DFT results

With PBEsol, we obtain for IrW3Ti4Si8 (space group No. 6) (under uniaxial strain of +3% in the [010] direction, other dimensions fixed) a mean distance to the nearest neighbour of 2.492 Å, a shortest distance from Ir to its first shell of neighbours of 2.491 Å and a longest distance from Ir to its first shell of neighbours of 2.651 Å.

Calculations on Ta2O5 (tantala) (space group No. 55) (shear strain of +3.38% between the [010] and [100] directions) with PBEsol yield a mean distance to the nearest neighbour of 1.864 Å, a shortest distance from O to its first shell of neighbours of 1.816 Å and a longest distance from O to its first shell of neighbours of 2.048 Å.

Calculations on NiCuIrRu (space group No. 99) (at the lattice parameters of RuIrCuAl) with PBEsol yield a mean distance to the nearest neighbour of 2.524 Å and a mean distance from the Ni site to its 8 nearest neighbours of 2.511 Å.

Calculations on VTi2AlO8 (space group No. 82) (at the lattice parameters of AlHf2VO8) with PBE yield a mean distance to the nearest neighbour of 1.855 Å and a mean distance from the Ti site to its 8 nearest neighbours of 2.186 Å.

With PBEsol, we obtain for a sheet of BiSb3Te6 (+1% biaxial strain in its plane) a mean distance to the nearest neighbour of 3.017 Å, a height between the outermost atoms of 7.335 Å, a shortest distance from Te to its first shell of neighbours of 2.952 Å and a longest distance from Te to its first shell of neighbours of 3.206 Å.

With PBEsol, we obtain for Ba3Ga3Si2NbO14 (space group P321) (+1.8% shear strain between [1-100] and [0001]) a mean distance to the nearest neighbour of 1.860 Å, a shortest distance from Si to its first shell of neighbours of 1.606 Å and a longest distance from Si to its first shell of neighbours of 1.659 Å.

With PBE+D3(BJ), we obtain for Al2ScBN4 (space group No. 8) (at the lattice parameters of GaAl2BN4) a mean distance to the nearest neighbour of 1.799 Å and a mean distance from the Sc site to its 4 nearest neighbours of 2.208 Å.

Calculations on MnS (manganese(II) sulfide) (space group No. 36) (shear strain of +3% between the [100] and [010] directions) with PBEsol yield a mean distance to the nearest neighbour of 2.316 Å, a shortest distance from S to its first shell of neighbours of 2.316 Å and a longest distance from S to its first shell of neighbours of 2.335 Å.

With PBEsol, we obtain for InBaH3 (space group Pm-3m) (on the lattice of LiBaH3) a mean distance to the nearest neighbour of 2.143 Å and a mean distance from the In site to its 6 nearest neighbours of 1.979 Å.

Calculations on FeF2 (ferrous fluoride) (space group No. 136) (at the lattice parameters of CoF2) with PBEsol yield a mean distance to the nearest neighbour of 1.967 Å and a mean distance from the Fe site to its 6 nearest neighbours of 2.029 Å.

Calculations on ordered SnHf0.5Ti0.5O3 (space group No. 107) (at the lattice parameters of Ge2HfTiO6) with r2SCAN yield a mean distance to the nearest neighbour of 1.980 Å and a mean distance from the Sn site to its 4 nearest neighbours of 2.356 Å.

With PBE, we obtain for WMoO5 (space group No. 107) (at the lattice parameters of SnWO5) a mean distance to the nearest neighbour of 1.908 Å and a mean distance from the Mo site to its 5 nearest neighbours of 1.944 Å.

Calculations on ordered Sc0.5Al0.5N (space group No. 123) (shear strain of +4.5% between the [100] and [001] directions) with r2SCAN yield a mean distance to the nearest neighbour of 2.153 Å, a shortest distance from Sc to its first shell of neighbours of 2.153 Å and a longest distance from Sc to its first shell of neighbours of 2.160 Å.

Calculations on ScAsO4 (scandium arsenate) (space group No. 82) (at the lattice parameters of ScPO4) with PBEsol yield a mean distance to the nearest neighbour of 1.740 Å.

Calculations on CrWS2Se2 (space group No. 156) (shear strain of +2.25% between the [11-20] and [0001] directions) with rev-vdW-DF2 yield a mean distance to the nearest neighbour of 2.402 Å, a shortest distance from S to its first shell of neighbours of 2.314 Å and a longest distance from S to its first shell of neighbours of 2.413 Å.

With PBE, we obtain for ordered PbZr0.5Hf0.5O3 (space group No. 99) (at the lattice parameters of Pb2ZrTiO6) a mean distance to the nearest neighbour of 2.112 Å and a mean distance from the Hf site to its first shell of neighbours of 1.963 Å.

Calculations on Ni3Fe5 (space group No. 5) (under uniaxial strain of -4.5% in the [010] direction, other dimensions fixed) with PBEsol yield a mean distance to the nearest neighbour of 2.386 Å, a shortest distance from Fe to its first shell of neighbours of 2.356 Å and a longest distance from Fe to its first shell of neighbours of 2.574 Å.

Calculations on Mg10GeBi (space group C2) (+2.4% biaxial strain in the (001) plane, other dimensions held) with PBE yield a mean distance to the nearest neighbour of 3.110 Å, a shortest distance from Bi to its first shell of neighbours of 3.252 Å and a longest distance from Bi to its first shell of neighbours of 3.343 Å.

With r2SCAN, we obtain for NiAs-type TiAs (space group P63/mmc) (+1.6% biaxial strain in the (0001) plane, other dimensions held) a mean distance to the nearest neighbour of 2.630 Å, a shortest distance from Ti to its first shell of neighbours of 2.630 Å and a longest distance from Ti to its first shell of neighbours of 2.630 Å.

With PBE, we obtain for Sn2NiCo (space group No. 25) (under uniaxial strain of +2.4% in the [100] direction, other dimensions fixed) a mean distance to the nearest neighbour of 2.561 Å, a shortest distance from Co to its first shell of neighbours of 2.562 Å and a longest distance from Co to its first shell of neighbours of 3.085 Å.

With PBEsol, we obtain for HfZr2N3 (space group C2/m) (+6.75% shear strain between [100] and [010]) a mean distance to the nearest neighbour of 2.215 Å, a shortest distance from Hf to its first shell of neighbours of 2.198 Å and a longest distance from Hf to its first shell of neighbours of 2.287 Å.

Calculations on NiAl2 (space group No. 225) (at the lattice parameters of Al2Cu) with PBEsol yield a mean distance to the nearest neighbour of 2.485 Å and a mean distance from the Ni site to its 8 nearest neighbours of 2.485 Å.

With PBEsol, we obtain for MnPd (space group No. 221) (at the lattice parameters of NiMn) a mean distance to the nearest neighbour of 2.486 Å and a mean distance from the Pd site to its 8 nearest neighbours of 2.486 Å.

Calculations on alpha-rhodium sesquioxide (under biaxial strain of +1.6% in the (0001) plane, other dimensions fixed) with PBE yield a mean distance to the nearest neighbour of 2.078 Å, a shortest distance from O to its first shell of neighbours of 2.078 Å and a longest distance from O to its first shell of neighbours of 2.099 Å.

With LDA, we obtain for AlNaCs2F6 (space group No. 225) (at the lattice parameters of Cs2NaFeF6) a mean distance to the nearest neighbour of 2.124 Å and a mean distance from the Al site to its 6 nearest neighbours of 1.830 Å.

Calculations on a free-standing 2D crystal of SnZrSe2Te2 with PBEsol yield a mean distance to the nearest neighbour of 2.740 Å, a height between the outermost atoms of 3.425 Å, a lattice constant a of 3.822 Å, a lattice constant b of 6.942 Å and a mean distance from the Sn site to its 6 nearest neighbours of 2.866 Å.

Calculations on B3N2As (space group No. 12) (at the lattice parameters of B3N2P) with rev-vdW-DF2 yield a mean distance to the nearest neighbour of 1.554 Å and a mean distance from the As site to its 3 nearest neighbours of 2.129 Å.

Calculations on VTi (space group No. 65) (at the lattice parameters of TiNb) with PBE yield a mean distance to the nearest neighbour of 2.834 Å and a mean distance from the V site to its 8 nearest neighbours of 2.836 Å.

Calculations on Al3Sc4N7 (space group No. 166) (under biaxial strain of -4.5% in the (0001) plane, other dimensions fixed) with r2SCAN yield a mean distance to the nearest neighbour of 2.069 Å, a shortest distance from Al to its first shell of neighbours of 2.022 Å and a longest distance from Al to its first shell of neighbours of 2.024 Å.

With rev-vdW-DF2, we obtain for graphite (carbon) (space group No. 194) (under biaxial strain of +2% in the (0001) plane, other dimensions fixed) a mean distance to the nearest neighbour of 1.454 Å, a shortest distance from C to its first shell of neighbours of 1.454 Å and a longest distance from C to its first shell of neighbours of 1.454 Å.

With r2SCAN, we obtain for SnSi5 (space group No. 156) (shear strain of +1.2% between the [0001] and [11-20] directions) a mean distance to the nearest neighbour of 2.385 Å, a shortest distance from Sn to its first shell of neighbours of 2.505 Å and a longest distance from Sn to its first shell of neighbours of 2.596 Å.

Calculations on 8H-ZnS (space group P63mc) (+4.5% uniaxial strain along [0001], other dimensions held) with PBE yield a mean distance to the nearest neighbour of 2.382 Å, a shortest distance from S to its first shell of neighbours of 2.381 Å and a longest distance from S to its first shell of neighbours of 2.432 Å.